[DFT (r2SCAN)] La2Ni12P7 in P-6, (10-10) surface, no spin: γ_surf = 1.17 J m⁻²